Computed values

compound & symmetry & system & functional & remark & separation between nickel and its 3rd closest neighbouring silicon atom [Å] & distance between Ni and its 4th closest Si neighbour [Å] & distance between Ni and its 5th closest Si neighbour [Å] & distance between Ni and its 6th closest Si neighbour [Å] \\
\hline
4H-SiC & P63mc & interstitial Ni, 4H polytype, charge +1, 1 unpaired electron & PBEsol & rough, as its electronic state depends on the k-points & 2.27 & 2.29 & 2.30 & 2.33 \\